Computed values

AuO2F6 (P-1), at 1 GPa by r2SCAN+D3(BJ) => net magnetic moment μ 0.11 μB/atom
ScAgGa2 (P4/mmm) by DFT (r2SCAN) (remark: without LO-TO splitting) => highest Γ-point phonon frequency 245 1/cm
Sr2InO3H (I4mm) by DFT (r2SCAN) => reciprocal of the direction-averaged inverse hole effective mass 0.711 m₀
Ag2CdSiSe4 (I-42m), [001] axis strained uniaxially by +1% by B3LYP+SOC => computed band gap 1.44 eV
BaIrRhO6 (P312), [0001] axis strained uniaxially by +1% by DFT (r2SCAN) (remark: doubtful) => minimum first-shell distance around Ir 1.928 angstrom, maximum distance from Ir to its first-shell neighbors 1.928 angstrom
Rb2CuF5 (P4/mmm) by r2SCAN+rVV10 (remark: not the ground state) => formation energy from the elements -2.46 eV per atom
HfCuAg (I4mm), keeping the HfAuAg lattice by vdW-DF-C09 => N(E) within ~0.2 eV of EF 0.590 states/eV per atom, Fermi-surface average of vF 2.484 10⁵ m/s
AgHg2GaTe4 (I-42m) by hybrid DFT (HSE06) => computed band gap 0.55 eV
In4GaPAs4 (R3m), +4.5% biaxial strain in the (0001) plane by HISS => computed Eg^dir 0.518 eV, energy difference ΔE with respect to the unstrained lattice 45.51 meV atom⁻¹, mean in-plane stress σ∥ (positive = tensile) 5.718 GPa
BaSrSn (F-43m) by PET-OMAD-S (machine-learned potential) => GH 12.40 GPa, VRH Young's modulus 31.88 GPa, elastic constant C11 46.63 GPa, elastic constant C12 13.86 GPa, elastic constant C44 10.28 GPa, Voigt-Reuss-Hill Poisson ratio ν_VRH 0.286
YSc4GaN6 (P-3m1) by DFT-PBEsol => formation energy from the elements -1.69 eV per atom
In3Al2AsSb4 (R3m) by PET-OMat-S (machine-learned potential) => bulk modulus B 44 GPa